Simulation summary

Calculations on As1 Hg3 I3 (Pm) with PBEsol yield a shear modulus (Hill average) of 4.76 GPa, a Young's modulus (Hill average) of 12.69 GPa, a Poisson's ratio (Hill average) of 0.334, a longitudinal speed of sound in a polycrystal of 1.666 km/s and a transverse speed of sound in a polycrystal of 0.832 km/s.
With MACE-MPA-0 (machine-learned potential), we obtain for H1 La1 S1 (P-6m2) a shear modulus (Hill average) of 51.09 GPa, a Young's modulus (Hill average) of 126.0 GPa, an elastic constant C11 of 153.9 GPa, an elastic constant C12 of 53.48 GPa, an elastic constant C13 of 32.10 GPa and an elastic constant C33 of 165.8 GPa.
Calculations on Cu2CdSiS4 (I-42m) with PET-OMAD-S (machine-learned potential) yield a shear modulus (Hill average) of 29.04 GPa, a Young's modulus (Hill average) of 77.93 GPa, an elastic constant C11 of 109.8 GPa, an elastic constant C12 of 74.60 GPa, an elastic constant C13 of 69.03 GPa and an elastic constant C33 of 96.84 GPa.
Calculations on ordered Si0.5Ge0.5S2 (P-3m1) with rVV10 yield a shear modulus (Hill average) of 26.32 GPa, a Young's modulus (Hill average) of 65.62 GPa, an elastic constant C11 of 161.4 GPa, an elastic constant C12 of 43.07 GPa and an elastic constant C13 of 11.86 GPa.
With PBEsol, we obtain for Br3 Tl1 Yb1 (Pm-3m) (remark: 4f levels left out) a shear modulus (Hill average) of 11.79 GPa, a Young's modulus (Hill average) of 30.89 GPa, an elastic constant C11 of 64.70 GPa, an elastic constant C12 of 8.26 GPa and an elastic constant C44 of 5.97 GPa.
With EAM (force field), we obtain for Ag3 Pt4 W1 (I4/mmm) a shear modulus (Hill average) of 42.19 GPa, a Young's modulus (Hill average) of 116.8 GPa, an elastic constant C11 of 212.5 GPa, an elastic constant C12 of 157.3 GPa, an elastic constant C13 of 151.4 GPa and an elastic constant C33 of 185.6 GPa.
Calculations on LiLa2AgO2S2 (P-4m2) with SevenNet-l3i5 (machine-learned potential) yield a shear modulus (Hill average) of 29.46 GPa, a Young's modulus (Hill average) of 77.69 GPa, an elastic constant C11 of 136.8 GPa, an elastic constant C12 of 52.09 GPa, an elastic constant C13 of 48.12 GPa and an elastic constant C33 of 88.50 GPa.
Calculations on As2 In4 N1 P1 (P-4m2) with MACE-MPA-0 (machine-learned potential) yield a shear modulus (Hill average) of 25.50 GPa, a Young's modulus (Hill average) of 68.08 GPa, an elastic constant C11 of 109.2 GPa, an elastic constant C12 of 40.47 GPa, an elastic constant C13 of 57.22 GPa and an elastic constant C33 of 91.17 GPa.